* WTi4C4 (I4/m, tetragonal): PBEsol elastic tensor component C33 444.4 GPa, elastic tensor component C44 124.2 GPa, Poisson's ratio (Hill) 0.233, aggregate compressional wave velocity VP 7.953 km/s, transverse sound velocity vt of the polycrystalline aggregate 4.695 km/s, Debye temperature ΘD from the average sound velocity 698.4 K